DFT results

| crystal | symmetry | case | method | remark | result |
|---|---|---|---|---|---|
| monoclinic Br<sub>2</sub>ICl | C2/m | (001)-plane biaxial strain: +3% | r²SCAN+D3(BJ) | doubtful: it relaxed to a cell whose proportions differ from the given one's by over 8%; without LO-TO splitting | ω<sub>max</sub>(Γ) 262 1/cm |
| tetragonal CaAgSbO<sub>4</sub> | I-4 | - | hybrid DFT (HSE06) | doubtful: it relaxed to a cell whose proportions differ from the given one's by over 8% | E<sub>form</sub> -1.47 eV/atom |